Computed values

Task: estimate the PBEsol+DMFT result for Ru3Co2Ni5 (R-3m).
Answer: largest screened d-shell local moment in the paramagnetic phase 0.666 μB, largest instantaneous d-shell moment m_inst 1.617 μB and quasiparticle mass enhancement factor m*/mb 1.670

Q: What does PBEsol+DMFT give for CrLiSe2 (R-3m)?
A: The largest screened d-shell local moment in the paramagnetic phase is 3.222 μB and the largest instantaneous d-shell moment m_inst is 3.416 μB.